First-principles data

LiInSSe (I212121), -3% [100] uniaxial strain | PBEsol | minimum optical phonon frequency ω_min at the Γ point (imaginary modes negative): 69.37 cm⁻¹ | average high-frequency dielectric constant: 5.728 | zero-frequency electronic refractive index (directional average): 2.393
MgLuNS (P4/mmm) | PBEsol | minimum optical phonon frequency ω_min at the Γ point (imaginary modes negative): -220.0 cm⁻¹